Simulation summary

When a Cl-for-O substitution in lithium niobite in P6_3/mmc (1 of 16 replaced) is calculated with r2SCAN meta-GGA, the cell length a is 2.923 Å, the lattice constant c is 10.67 Å, the mean distance between the dopant and its 6 nearest neighbours is 2.347 Å and the lattice volume change on a per-atom basis is 3.933 %.

We ran PET-OMAD-S (machine-learned potential) on Y2Sc2AlIn3N8 in P2 and found that its E_f is -1.00 eV/atom.

When a (101) film of titanium(II) hydride (around 8 angstroms thick, outermost hydrogen swapped out for chlorine) is calculated with DFT (PBE), the D(E) averaged from about 0.2 eV below to about 0.2 eV above E_F is 0.424 states/eV per atom.

We ran PET-MAD-S 1.6 (machine-learned potential) on a Sb-for-Sn substitution in SnGeBr2I2 in P2/m (1 of 4 replaced) (remark: doubtful: it includes the strain energy of another functional's geometry) and found that its substitution energy is 1.20 eV.